Simulation summary

Compound; Case; Method; Remark; Number of back bonds broken in the simulation cell
hydroxylated (111) surface of MgO bearing 13.1 bridging OH groups per nm², following uptake of 6.6 HCl molecules per nm²; 0.92 nm² cell; r2SCAN+rVV10; a rebuilt layer, which a real surface needn't reach; 12
GaAs(110) + 17.7 O/nm² (adsorbed on the bare surface); 1.35 nm² cell; r2SCAN+rVV10; a rebuilt layer, which a real surface needn't reach; 32
1.5 S-for-O substitutions per nm² on initially bare bixbyite Y₂O₃(111); 1.94 nm² cell; r2SCAN+rVV10; -; 0
F-covered Ag(100) at a coverage of 3.0 F atoms/nm², starting from the clean surface; 1.33 nm² cell; r2SCAN+rVV10; -; 0